DFT results

We ran r2SCAN on Hg3KRb4F12 (Im-3m, No. 229) and found that its heat of formation is -2.25 eV per atom.